Crystal & Space group & Case & Method & Remark & Relaxation energy (charge +1, from the geometry of charge 0) [eV] & Huang Rhys factor (charge +1, from the geometry of charge 0) & Effective phonon energy (charge +1, along the +1/0 configuration coordinate) [meV] & Relaxation energy (charge 0, from the geometry of charge +1) [eV] & Huang Rhys factor (charge 0, from the geometry of charge +1) & Effective phonon energy (charge 0, along the +1/0 configuration coordinate) [meV] \\
\hline
beta-Si3N4 & P63/m & Os on Si's site, net spin 1 μB at charge +1 and 0 μB at charge 0 & r2SCAN & such values missed their lab check & 0.62 & 13 & 36 & 0.65 & 13 & 38 \\